Computed values

tetragonal LaCo2P2 (P4/nmm), (1 0 0) slab, 8.0 Å film | PET-OMat-S (machine-learned potential) | surface energy: 1.1 J/m²
tetragonal Sr2Cu6As5 (I4/mmm), (1 0 1) slab, 8.2 Å film | PET-OMat-S (machine-learned potential) (remark: doubtful: the cells may differ in a second way, such as a distortion that only some of them made, so their differences needn't come from the stated change) | surface energy: 0.6 J/m²
Rh5Pd (P4/mmm), (110) surface, 7.6 Å film | HSE12s (remark: doubtful: it includes the strain energy of another functional's geometry) | surface energy: 2.5 J/m²
tetragonal ScGeSe (P4/nmm), (1 0 0) slab, 5.5 Å film | r2SCAN+rVV10 | surface energy: 1.4 J/m²